First-principles data

* AlGeTe₃ in R3̄: r2SCAN+D4 minimum VB1–VB2 splitting over states near the VBM 0.00 eV, m_h* along the lightest direction 0.34 m₀, largest principal effective mass of holes 1.73 m₀, energy separation to the next band at the valence band maximum 0.42 eV, average in-plane m_h* 0.34 m₀
* rhombohedral BiI3 in R-3: r2SCAN+D4 minimum VB1–VB2 splitting over states near the VBM 0.01 eV, m_h* along the lightest direction 2.13 m₀, largest principal effective mass of holes 2.77 m₀, energy separation to the next band at the valence band maximum 0.20 eV, average in-plane electron effective mass 0.69 m₀
* AsHSi₂ in Pnma: r2SCAN+D4 minimum VB1–VB2 splitting over states near the VBM 0.02 eV, m_h* along the lightest direction 0.80 m₀, largest principal effective mass of holes 1.84 m₀, energy separation to the next band at the valence band maximum 0.10 eV, average in-plane electron effective mass 0.43 m₀
* Cl₂NbS₂ in C2/m: r2SCAN+D4 minimum VB1–VB2 splitting over states near the VBM 0.88 eV, m_h* along the lightest direction 1.10 m₀, largest principal effective mass of holes 11.68 m₀, energy separation to the next band at the valence band maximum 1.14 eV, average in-plane m_h* 4.17 m₀
* As₂Cd in I4₁22: r2SCAN+D4 minimum VB1–VB2 splitting over states near the VBM 0.42 eV, m_h* along the lightest direction 0.32 m₀, largest principal effective mass of holes 0.71 m₀, energy separation to the next band at the valence band maximum 0.50 eV, averaged effective mass of the heavier carrier type (electron or hole) 0.50 m₀, contrast between the preferred directions of electrons and holes 1.8; vs observed: hole mass 0.094 m_e (tetragonal, single crystal, longitudinal, cyclotron resonance)
* BC₂N in Pmm2: r2SCAN+D4 minimum VB1–VB2 splitting over states near the VBM 1.13 eV, m_h* along the lightest direction 0.20 m₀, largest principal effective mass of holes 5.29 m₀, energy separation to the next band at the valence band maximum 1.17 eV